First-principles data

At the PBEsol level, Na$_2$ZrBr$_6$ [Fm$\bar{3}$m, No. 225] shows an enthalpy of formation of -1.53 eV/atom.